Simulation summary

Calculations on LaLuO₃ (P3m1) with DFT-r2SCAN (remark: doubtful) yield a mean electron mass of 1.45 electron masses.

With PW91, we obtain for Li₄Cl₃Br (P4/mmm) a mean electron mass of 0.43 electron masses.

With PBEsol+D3(BJ), we obtain for InGaAl₂O₆ (Cm) a mean electron mass of 0.30 electron masses.

With DFT-PBE, we obtain for Pb₃STe₂ (I4/mmm) (under biaxial strain of +1.6% in the (001) plane) a mean electron mass of 0.18 electron masses.

With WC, we obtain for Cu3TeS3Cl (R3m) (+2% biaxial strain in the (0001) plane) a mean electron mass of 0.33 electron masses.

With GLLB-SC, we obtain for HfZr3SSe7 (P3m1) a mean electron mass of 0.51 electron masses.

With vdW-DF-C09, we obtain for Ba₂AlTaO₆ (P4/mmm) a mean electron mass of 0.40 electron masses.

Calculations on ScLuTa₂O₈ (P2) with DFT-PBE (remark: doubtful) yield a mean electron mass of 1.92 electron masses.